DFT results

Compound; Space group; System; Functional; Remark; Formation energy from the elements [eV/atom]
Sn3Se; Pmm2; -; HSE06; doubtful: it includes the strain energy of another functional's geometry; -0.10
CuPt-type PtAg; -; -; vdW-DF-C09; -; -0.05
Y2Co3RuGe4; P-4m2; -; PET-OMat-S (machine-learned potential); -; -0.61
cesium nickel rhodium sulfide (Cs2NiRhS4); P2/c, #13; 2/2 superlattice; r2SCAN+rVV10; doubtful: it includes the strain energy of another functional's geometry; -0.84
CdHgZn4Se2Te4; C222, #21; 2/2 superlattice; PET-OMat-S (machine-learned potential); -; -0.33
Cs2Tl2NiPdSe4; Pmn21; 2 + 2 superlattice; HSE06; -; -0.71
Mn-Fe-Ga compound Mn2FeGa; P4/mmm, #123; -; RPA@PBEsol; doubtful: it includes the strain energy of another functional's geometry; -0.06
Co-Ni-Pt compound Co3Ni3Pt2; Pmmm, #47; 1/1 superlattice; PBEsol; -; -0.05
cesium copper silver iodide (Cs3CuAgI); Pmma, #51; 2/2 superlattice; WC; doubtful: it includes the strain energy of another functional's geometry; -0.38
Ti-Ag compound Ti3Ag; Pm-3n, #223; -; PBEsol; -; -0.03
vanadium cobalt silicide (VCo2Si3); R3m, #160; -; SevenNet-0 (machine-learned potential); -; -0.45
TaNb2SiGe; Pmc21, #26; 4/4 superlattice; PBEsol; -; -0.59